formula; symmetry; case; theory; result
CSi3; P3m1; -1% biaxial strain in the (0001) plane; r2SCAN; strain normal to the (0001) plane 0.424 %
WVGeSi3; Cm; -; PET-MAD-S 1.6 (machine-learned potential); lowest optical phonon at the zone centre (negative if imaginary) 173.1 cm⁻¹